Simulation summary

HSE06+D3(BJ) gives a neutral Se vacancy (site 2 of 5) in Hf3Sn2Se5Te5 (P1) (30-atom cell) a DOS within ~0.4 eV of EF of 0.140 states/eV per atom. DFT-LDA gives TiV₂Ge₂ (P4/mbm) a DOS within ~0.4 eV of EF of 0.633 states/eV per atom. DFT-LDA predicts that the neutral Sr_In defect in SrInBi₂ (P4/mmm) (supercell of 32 atoms) has a DOS within ~0.4 eV of EF of 0.471 states/eV per atom. HSE06 hybrid DFT predicts that Cd substituting for Sb in Sc4BiSb2 (I-42d) (1 in 8) has a DOS within ~0.4 eV of EF of 0.803 states/eV per atom. GGA-PBEsol predicts that the neutral In_Rh defect in YRhInGa₄ (P4/mmm) (supercell of 28 atoms) has a DOS within ~0.4 eV of EF of 0.354 states/eV per atom. vdW-DF-cx gives LaCr₆S₈ (R3̄) a DOS within ~0.4 eV of EF of 0.452 states/eV per atom. HSE06 hybrid DFT gives the Ge_Al defect (11-fold site) in epsilon-Fe₅Al₈ (1 out of 16) a DOS within ~0.4 eV of EF of 0.298 states/eV per atom, a spin polarisation in the vicinity of the Fermi level of -13.69 %, a net spin magnetisation per cell of 21.31 μ_B and a highest spin magnetic moment among all atomic sites of 2.808 μ_B. DFT-LDA predicts that AsS2 (P-3m1) has a DOS within ~0.4 eV of EF of 0.435 states/eV per atom. HSE03 predicts that ZrW₂MoS₈ (Cm) has a DOS within ~0.4 eV of EF of 0.192 states/eV per atom. GGA-PBEsol predicts that SrMg₉Y₂ (C2/m) has a DOS within ~0.4 eV of EF of 0.840 states/eV per atom. HSE06 hybrid DFT predicts that the Hf_La defect (site 4 of 4) in La₄Au₃Ag (Pm) (1 out of 16) has a DOS within ~0.4 eV of EF of 0.682 states/eV per atom. SCAN+rVV10 gives Ba2Au3Sn4Ge (P-4m2) a DOS within ~0.4 eV of EF of 0.354 states/eV per atom. TM predicts that the Os_Fe defect in Hf₄FePt (P4/mcc) (1 out of 4) has a DOS within ~0.4 eV of EF of 1.035 states/eV per atom. MS-B86bl gives the Fe_Pd defect in CsCl-type PdIn (1 out of 16) a DOS within ~0.4 eV of EF of 0.348 states/eV per atom, a spin polarisation in the vicinity of the Fermi level of -4.31 % and a highest spin magnetic moment among all atomic sites of 2.324 μ_B. HISS gives As substituting for Sn in Fe3SnC (Pm-3m) (1 in 8) a DOS within ~0.4 eV of EF of 0.178 states/eV per atom. r2SCAN meta-GGA predicts that Si substituting for In in La2Ag4InGa3 (P-4m2) (1 in 4) has a DOS within ~0.4 eV of EF of 0.540 states/eV per atom.